Simulation summary

According to r²SCAN+rVV10, the (0001) trigonal Sb<sub>2</sub>Se surface (P-3m1) (terminated by Sb over Sb and Se) has an out-of-plane displacement of outer antimony atoms (positive away from the slab centre) of 0.06 Å.
At the r²SCAN+U level, the (111) orthorhombic Cr<sub>2</sub>SiO<sub>4</sub> surface (Fddd) (terminated by Cr over O) shows a site-projected magnetic moment of the outermost Cr atoms of 2.96 μ_B.
At the r²SCAN+U level, a neutral vacancy on the O sublattice (V_O) in mullite-type YMn₂O₅ (4h position, fractional coordinates 0.15, 0.07, 0.5, under oxygen-rich conditions) shows an E<sub>f</sub> of 2.92 eV.
According to r²SCAN, the (110) cubic Zn<sub>2</sub>Ti<sub>3</sub>O<sub>8</sub> surface (P4<sub>3</sub>32) (terminated by a half layer of Ti<sub>2</sub>O<sub>4</sub> over 2 O) has an out-of-plane displacement of outer oxygen atoms (positive away from the slab centre) of -0.14 Å and an out-of-plane displacement of outer titanium atoms (positive away from the slab centre) of -1.16 Å.
At the r²SCAN with HSE06 band edges level, Mo on Ta's site in Ta2Ni3S8 (Pbam) (remark: further charges may be stable) shows an E(+1/0) - E<sub>VBM</sub> of 0.88 eV and an E<sub>CBM</sub> - E(+1/0) of 0.21 eV.
According to r²SCAN with HSE06 band edges, the point defect Al<sub>Zn</sub> in cubic Zn<sub>8</sub>TeSe<sub>7</sub> (F-43m) (at (0.13, 0.13, 0.13) on a 16e lattice site) has an E(+1/0) - E<sub>VBM</sub> of 2.10 eV and an E<sub>CBM</sub> - E(+1/0) of 0.02 eV.
According to r²SCAN with HSE06 band edges, the point defect Ti<sub>Ta</sub> in monoclinic SrTaF<sub>7</sub> (P2<sub>1</sub>/m) (under the most favorable growth conditions for the defect) has a ΔE<sub>f</sub>(q = +1) with the Fermi energy at the VBM of 0.98 eV, a ΔE<sub>f</sub>(q = 0) with the Fermi energy at the VBM of 1.74 eV, a ΔE<sub>f</sub>(q = -1) with the Fermi energy at the VBM of 3.89 eV and a ΔE<sub>f</sub>(q = -2) with the Fermi energy at the VBM of 11.41 eV.
At the r²SCAN+rVV10 with HSE06 band edges level, the point defect Te<sub>i</sub> in B1 BaTe shows an E<sub>ZPL</sub> (electron capture, initial charge +1) of 2.01 eV, a relaxation energy E<sub>rel</sub> (electron capture, initial charge +1) of 0.43 eV, a PL peak position for radiative electron capture by the +1 charge state of 1.59 eV and an emission FWHM at 300 K for electron capture in charge state +1 of 0.35 eV.
At the r²SCAN level, the (10-11) surface of Ba2CdB6O12 (R-3) (ending in O over O) shows a height of occupied surface states above the valence-band maximum (VBM) of 0.56 eV and a mean in-plane tensile surface stress of -0.3 N/m.
According to r²SCAN, a random substitutional alloy of AgGa(S<sub>1−x</sub>Se<sub>x</sub>)<sub>2</sub> (x = 0.25) (I-42d) has a mixing energy of 3.7 meV atom⁻¹, a mixing enthalpy interaction parameter of 0.039 eV per shared site, a crystallographic density D<sub>x</sub> of 4.94 g cm⁻³ and a unit-cell volume increase over the Vegard value of -0.2 %.
According to r²SCAN, the (100) orthorhombic SrCuV<sub>2</sub>O<sub>7</sub> surface (Pnma) (terminated by O over O and V) has a site-projected magnetic moment of the outermost Cu atoms of 0.65 μ_B.
At the HSE level, the W<sub>Hf</sub>–Ga<sub>Hf</sub> complex in monoclinic HfZrO<sub>4</sub> (Pc) (ordered mixed crystal) (remark: a level of Ga_Hf–W_Hf may be missing) shows a pairing energy (Fermi level in the middle of the gap, positive = bound) of 0.69 eV and a pairing energy (neutral pair from neutral constituents, positive = bound) of 3.00 eV.